With r²SCAN ΔSCF, we obtain for a Zn atom (with a share of the trapped electrons; neighbours O at 1.97, 1.98 and 2.10 Å; nearest metal Ga at 2.34 Å; 3.58 Å from the defect) at interstitial H (charge -1; as a hydroxyl; nearest metals In at 2.5 Å, Ga at 2.6 Å, In at 2.8 Å, In at 2.8 Å and Zn at 2.9 Å) in amorphous InGaZnO4 of low density (5.53 g/cm³) (remark: not checked against measurements; a learned potential made the glass; it may ionize in a larger cell; metals trap two of the electrons, and in HSE06 such forms are almost never as stable as charge +1; without the cell's charged background, about 0.2 eV higher per unit of positive charge) a Zn 2p binding energy relative to the average for zinc in the defect-free film of -0.25 eV.
With r²SCAN+rVV10, we obtain for rutile TiO2 with 2 Al for Ti and 1 O vacancy in 12 formula units (lowest arrangement found, stress-free, space group Pm) (remark: not checked against measurements) an average bond length dav of Ti of 1.943 Å, a shortest Ti–ligand distance of 1.827 Å, an ECoN(Ti) of 5.7, a max. Ti displacement from ideal site of 0.45 Å, an average bond length dav of Al of 1.847 Å and a shortest Al–ligand distance of 1.791 Å.
With ωB97M-V//ωB97X-D3(BJ), we obtain for the reactant complex of the gas-phase abstraction Ru(EtCp)(dmpd) + CH3 → Ru(cyclo[C(CH2CH2)CHCHCHCH])(dmpd) + CH4 (doublet; dmpd: 2,4-dimethylpentadienyl) (remark: not checked against measurements) a H_rel (298 K, separated reactants as zero) of -31.7 kJ/mol.
Calculations on a shorted capacitor of polar (Pca21) Hf0.5Zr0.5O2 (001) between Hf-ended HfN(111) electrodes (8 cation planes thick, ordered alloy, rock-salt HfN strained to fit the film, abrupt single-domain model, polarization counted from cubic fluorite) with RPBE on r²SCAN+rVV10 geometries (remark: the same calculation in HSE06 missed its lab check; the electrode is strained by up to 5.3%; the film became distorted at an interface) yield an electron Schottky barrier height with polarization pointing away from the interface of 0.75 eV, a Φn (P pointing toward the interface) of 0.46 eV, a p-type SBH (polarization away from the interface) of 3.38 eV and a hole Schottky barrier height with polarization pointing toward the interface of 3.67 eV.
With PBE0-D3(BJ), we obtain for gaseous GeMeCl3 a permanent electric dipole moment of 2.72 D, a HOMO energy level of -9.16 eV, a calculated energy difference between the LUMO and the HOMO of 7.76 eV, an E_ZPVE of 108.0 kJ/mol, a standard-state entropy at 298 K of 368 J/(mol K) and a harmonic wavenumber of the most intense infrared absorption of 434 cm⁻¹.
Calculations on an ordered monolayer of the carboxylic acid C3H6O2 (R-COOH → RCOO* + ½ H2, R = ethyl) on (110) face of bare tungsten with rev-vdW-DF2 (remark: not checked against measurements; a small difference, which magnifies errors) yield a ΔE_rxn per additional molecule for a coverage change from 4.04 to 4.72 nm⁻² (exothermic if negative) of -2.6 eV.
With PBEsol on HSE06 geometries, we obtain for Ti on Si's site next to a vacancy of N in beta-Si3N4 (P63/m) (charge -3, spin 1, on the N site with 3 Si at a mean 1.74 Å, about Cs symmetry, nucleus: Si with 4 N at 1.66 to 1.76 Å, 3.3 Å from the atom with the most spin) (remark: the ground state is unsure) a Voronoi atomic spin population ρ of 0.006 electrons.
With HSE06 on r²SCAN geometries, we obtain for an O atom (bonded to 3 In and 1 Zn; 3.52 Å from the defect) at interstitial H (charge -1; as H on metal; nearest metals Zn at 1.7 Å, In at 2.0 Å, In at 3.0 Å, Zn at 3.1 Å and In at 3.5 Å) in amorphous phase of In-Ga-Zn-O with 5:1:3 cation stoichiometry (remark: such values missed their lab check; a learned potential made the glass; usually not the lowest form at this charge) a NQCC C_Q for ¹⁷O of 0.63 MHz.
Calculations on an In atom (bonded to 5 O; 3.36 Å from the defect) at an O vacancy holding one H (charge -1; as H on metal; the missing O was bonded to 2 In and 2 Ga; nearest metals Ga at 1.9 Å, Ga at 2.4 Å, In at 2.5 Å, In at 2.6 Å and In at 2.7 Å) in amorphous InGaO_x (In/Ga = 1/2) with r²SCAN (remark: not checked against measurements; a learned potential made the glass; metals trap two of the electrons, and in HSE06 such forms are almost never as stable as charge +1; without the cell's charged background, about 0.2 eV higher per unit of positive charge; with the core hole its sign may differ) yield an In 1s XPS binding energy shift (initial-state approximation) referenced to the mean of all In sites in the defect-free film of 0.20 eV and an In 1s binding energy shift in the initial-state approximation, relative to the same atom without the defect of 0.07 eV.
With r²SCAN-D4//ωB97X-D3(BJ), we obtain for the polar dissociation of an isolated FSO₃H molecule to HOSFO⁺ and O⁻ by electron impact (parent molecule: fluorosulfonic acid) (remark: not checked against measurements) a thermodynamic threshold energy at 0 K of 13.89 eV.
Calculations on P at the Σ13 (431)[-111] symmetric tilt grain boundary in bcc Mo (0.99 solute atoms per nm²) with RPBE (remark: the same calculation in r2SCAN missed its lab check) yield a min. E_seg, E(most stable segregation site) − E(most stable site in bulk Mo) of -1.38 eV.
With rev-vdW-DF2, we obtain for the surface reaction CH₂C(C)NC_ads → CH₂CC_ads + CN_ads at the Co/Si-terminated (100) surface of CoSi (remark: this method missed its lab check) an activation energy from the adsorbed reactant of 1.02 eV.
Calculations on cyclo[C(CHCH₂)CHCHCHCH]_ad + O_ad → cyclo[C(CHCH)CHCHCHCH]_ad + OH_ad on the (0001) surface of Ru with harmonic transition-state theory on r²SCAN+rVV10//rev-vdW-DF2 (remark: the same calculation in rev-vdW-DF2 missed its lab check on barriers) yield a log₁₀(k1/s⁻¹), forward step, per site with θ = 1 for each adsorbed reactant, T = 200 °C of -4.2, a log₁₀(k1/s⁻¹), forward step, per site with θ = 1 for each adsorbed reactant, T = 300 °C of -1.1, a log₁₀(k1/s⁻¹), forward step, per site with θ = 1 for each adsorbed reactant, T = 400 °C of 1.0 and a log10 of the backward rate constant in site⁻¹ s⁻¹ at 300 °C and unit coverages of 3.3.
Calculations on the initial uptake of (1-ethyl-1,4-cyclohexadiene)(ethylbenzene)ruthenium with no inhibitor on natively oxidized Cu (modeled by Cu₂O(100), 5.6 μ-OH/nm²) vs amorphous SiO₂ (4.1 OH/nm²) (precursor pressure of 10 Pa) with transition-state theory on rev-vdW-DF2//r²SCAN+rVV10 (no better than guessing on published processes) (remark: this method missed its lab check on sticking probabilities; first steps on ideal surfaces, not a film's selectivity; one patch of a glass that a learned potential made; the limits are for a further step that takes 1 s or no time; the reference surface relaxed to a lower form; the slab has a lower form; this approach missed its lab check on selectivity; uptake on SiO2 is rough; uptake on oxidised Cu may be too low) yield a lower-bound log₁₀ uptake-rate ratio, oxidised Cu/SiO₂, at 150 °C of -19.3, a lower-bound log₁₀ uptake-rate ratio, oxidised Cu/SiO₂, at 250 °C of -18.4, a lower-bound log₁₀ uptake-rate ratio, oxidised Cu/SiO₂, at 350 °C of -17.6, a log10 of the oxidized-Cu/SiO₂ uptake rate ratio, upper limit, at 150 °C of -7.7, a log10 of the oxidized-Cu/SiO₂ uptake rate ratio, upper limit, at 250 °C of -3.6 and a log10 of the oxidized-Cu/SiO₂ uptake rate ratio, upper limit, at 350 °C of -2.5.
Calculations on a Zn atom (bonded to 4 O; 3.70 Å from the defect) at an O vacancy holding two H (charge +2; as one H on metal and a hydroxyl; the missing O was bonded to 2 Ga and 1 Zn; nearest metals Ga at 1.4 Å, Zn at 1.9 Å, Ga at 2.3 Å, Zn at 3.6 Å and Zn at 3.6 Å) in amorphous GaZnO_x (Ga/Zn = 1/5) with HSE06 on r²SCAN geometries (remark: such values missed their lab check; a learned potential made the glass; includes a lasting rearrangement of the glass) yield a C_Q(⁶⁷Zn) of 28.3 MHz.
Calculations on interstitial H near the interface of Hf₀.₅Zr₀.₅O₂/SiO₂ on Si(001) (1.0 Å into the Si from interface 1, the upper (001) face of Si against SiO₂, bonded to 2 Si at charge +1, bonded to 1 Si at charge -1) with r²SCAN (remark: one site in one model; not converged with the cell's size; its depth differs with its charge; the same calculation in HSE06 missed its lab check) yield a defect level (+1/-1) above EV of silicon of 0.45 eV.
With RPBE//rev-vdW-DF2, we obtain for NH₂(a) + O(a) → NH(a) + OH(a) on an ε-TaN(10-11) slab terminated by N atoms (remark: not checked against measurements) a reaction energy at infinite separation of the adsorbed species of 0.53 eV.
Calculations on the ligand transfer F* + SiHCl(CH3)2 → Cl* + SiHF(CH3)2, which hands Cl to a top La atom (originally bonded to 9 F) on (0001) LaF₃ surface (surface area of 1.33 nm² per cell) with transition-state theory on RPBE//r²SCAN+rVV10 (remark: r2SCAN+rVV10 missed its lab check on barriers) yield a log10 r (r in s⁻¹ per free site) from the gas phase at 1 Torr, 150 °C of -14.9, a log10 r (r in s⁻¹ per free site) from the gas phase at 1 Torr, 250 °C of -12.1 and a log10 r (r in s⁻¹ per free site) from the gas phase at 1 Torr, 350 °C of -10.1.
With r²SCAN, we obtain for Nb on Hf's site next to interstitial N in monoclinic HfO2 (P21/c) (charge +2, C1 symmetry, local vibrational mode: the only one) (remark: its lab check passed, but had no case like this) an isotopic shift in harmonic frequency on replacing the defect's ¹⁴N with ¹⁵N of -15.4 cm⁻¹ and a harmonic isotopic shift on replacing ¹⁶O with ¹⁸O at a site 1.44 Å from the defect's N of -15.3 cm⁻¹.
With HSE, we obtain for Cu on Si's site in α-quartz SiO2 (P3221) (charge 0, spin 3/2, about C2 symmetry, nucleus: Si with 4 O at 1.61 to 1.63 Å, 3.11 Å from the atom with the most spin, mean of 2 alike, the higher in isotropic coupling's size of 2 such) a Voronoi atomic spin population ρ of 0.004 electrons, a s-projected spin magnetization within the atom's PAW sphere of -0.001 electrons and a d contribution to the site's PAW-sphere spin magnetisation of 0.005 electrons.
With transition-state theory on rev-vdW-DF2//r²SCAN+rVV10 (no better than guessing on published processes), we obtain for the initial uptake of tricarbonyl(trimethylenemethane)ruthenium after the inhibitor acetylacetone (enol) (100 Pa; a full layer wherever it stays) on Mo(110) (clean) vs. a-SiO₂ (4.1 OH nm⁻²) (precursor pressure of 10 Pa) (remark: this method missed its lab check on sticking probabilities; first steps on ideal surfaces, not a film's selectivity; one patch of a glass that a learned potential made; the reference surface relaxed to a lower form; the slab has a lower form; this approach missed its lab check on selectivity; uptake on Mo(110) may be too high) a log10 of the uptake selectivity for Mo(110) over SiO₂ (ratio of rates) at 150 °C of -27.1.
With PBE0-D3(BJ)//ωB97X-D3(BJ), we obtain for the gas-phase dissociation Mo(CO)4(SMe2) → Mo(CO)4 + Me2S (remark: not checked against measurements) a D_0 of 1.47 eV.
Calculations on the Fe_Ga defect in beta-Ga₂O₃ (C2/m) (lowest formation energy configuration for each q) with HSE (remark: the spin is unsure; the supercell may bias an open shell's anisotropy; not checked against measurements) yield a P_min (q = +1, EF at VBM), lowest principal value of the elastic dipole tensor Pij (P > 0 for expansion) of -3.6 eV, a second-largest principal value of the elastic dipole tensor Pij at q = +1 with the Fermi level at the valence band edge (positive sign for expansion) of -2.4 eV and a largest principal elastic dipole component, q = +1, Fermi level referenced to and set at the VBM (positive sign for lattice dilation) of 3.4 eV.
With r²SCAN with HSE06 band edges, we obtain for the Zn_Ce defect in ceria (CeO₂) (remark: r2SCAN misplaces the host's 4f levels; a charge may not be stable; the host's gap may be too narrow; the carriers probably lie mostly on the host's atoms) a (3+/4+) defect level above the top of the valence band of 0.78 eV, a (3+/4+) defect level below the bottom of the conduction band of 2.85 eV, a (2+/3+) defect level above the top of the valence band of 0.97 eV, a (2+/3+) defect level below the bottom of the conduction band of 2.66 eV, a (+/2+) defect level above the top of the valence band of 0.98 eV and a (+/2+) defect level below the bottom of the conduction band of 2.65 eV.
With r²SCAN ΔSCF on r²SCAN+rVV10 geometries, we obtain for a C atom (in C2H6Si; bonded to 3 H and Si; one of 2 alike) of the adsorbed product of the step SiMe3* → SiMe2* + Me* (earlier: SiMe3(NMe2) dissociates at its bond to NMe2) on clean (0001) surface of cobalt (θ = 1.19 nm⁻²) (remark: not checked against measurements; the product may have lower forms) a C 1s core-level shift vs. C bound to 3 H and Si in gas-phase DMATMS after adding the work function of the adsorbate-free surface of -0.87 eV, an initial-state shift ΔE_init(C 1s) relative to C bonded to 3 H and Si in a free SiMe3(NMe2) molecule, corrected by adding the work function of the slab without adsorbate of 1.45 eV and a final-state contribution to the C 1s core-level shift relative to C bonded to 3 H and Si in gas-phase SiMe3(NMe2) (work function of the adsorbate-free surface added) of -2.32 eV.
Calculations on SnO2 (P42/mnm) with Ta on 3.12% of the Sn sites (8.6×10²⁰ cm⁻³) (periodic array of neutral dopants, at the undoped r2SCAN lattice, no spin-orbit coupling) with r²SCAN (remark: the same calculation in HSE06 missed its lab check; the Fermi level is uncertain) yield a Fermi level position above the VBM of 2.948 eV and an upward shift of the absorption onset energy of 1.325 eV.
With PBEsol on rescaled r²SCAN geometries (VASP), we obtain for selenium replacing germanium at the intrinsic stacking fault on the (111) plane in Ge (Fd-3m) (in the q = 0 charge state) (remark: not checked against measurements; the reference site may not be converged) a ΔE_seg (site adjacent to the fault plane, nearest position, negative = segregation favored) of -0.275 eV.
Calculations on gaseous Sn(OMe) (name: methoxotin) with binary-encounter-Bethe (BEB) theory on Hartree-Fock orbitals with an ωB97M-V threshold (remark: not checked against measurements) yield a peak value of the total electron ionisation cross-section Q_ion of 8.79 Å² and a peak position of the electron-impact ionization cross section of 64 eV.
With r²SCAN+rVV10, we obtain for a ferroelectric Pca2_1 Hf₀.₅Zr₀.₅O₂(001) film sandwiched between Nb(110) electrodes under short-circuit conditions (8-cation-layer monodomain ordered-alloy film, abrupt interfaces, body-centered cubic niobium strained to match, cubic fluorite as the polarization reference) (remark: this method missed its lab check; includes any change in the interface's bonding) an electron barrier change ΔΦn upon polarization switching (away from the electrode minus toward it) of 0.23 eV, a thick-film-scaled change in the interfacial barrier EC − EF on ferroelectric switching (P away from minus toward the electrode) of 0.24 eV and a λ_eff of the electrode/film interface of 0.019 Å.
Calculations on the solution-phase Si-Si bond oxidation of SiH₂(OH)-Si(SiH₃)₃ (Si cluster model, oxidizer: H₂O₂, solvent: water) (multistep oxidation in 1 M etchant with 3 extra explicit solvent waters) with PBE0-D3(BJ)/SMD//B3LYP-D4 (remark: this method missed its lab check; in ωB97M-V/SMD it lies below a neighboring minimum, so is no barrier from that side) yield a Gibbs free energy of TS2 (2 H transfers) relative to the separated reactants at 25 °C of 63.6 kJ/mol.
Calculations on the As_Zr defect in baddeleyite (O₂Zr) (charge -2, spin 1/2, about C1 symmetry, nucleus: O with 3 Zr at 2.05 to 2.16 Å, 2.42 Å from the atom with the most spin) with r²SCAN on HSE06 geometries (remark: this charge is never the stable one; the sign means little, as η is near 1) yield an oxygen-17 quadrupole coupling constant (QCC) of 0.59 MHz.
With r²SCAN+rVV10, we obtain for the etch step *AlCl + HCl(g) → *AlCl-Cl + H (on 1 Cl) (HCl splitting its H-Cl bond) on chlorinated α-Al₂O₃(0001) (terminal Cl: 5.1 nm⁻², bridging OH: 5.1 nm⁻²) (simulation cell of 1.37 nm²) (remark: not checked against measurements) an adsorption energy ΔE_ads of the unreacted species (more negative = more strongly bound) of -0.17 eV and an energy of the same dissociation (from the separated reactants to its lowest product found, which may be bonded otherwise than in the equation) of -0.18 eV.